Computed values

Compound	Case	Method	Remark	log10 of the equilibrium fractional coverage by the intact molecule at 250 °C, ignoring reactions
methyl-terminated amorphous SiO2 with residual OH (2.8 Si-CH3 and 1.4 OH per nm²), a model of SiOCH	bis(ethylcyclopentadienyl)ruthenium adsorbed on a full inhibitor layer of (diethylamino)trimethylsilane (bound by SiMe3(NEt2) + H* → SiC3H9* + C4H11N; 0.7 per nm²), 1.45 nm² cell, gas at 10 Pa	transition-state theory on HSE06-D3(BJ)//r2SCAN+rVV10	not checked against measurements; one patch of a glass that a learned potential made; the slab may have a lower form; with estimated vibrations	-6.5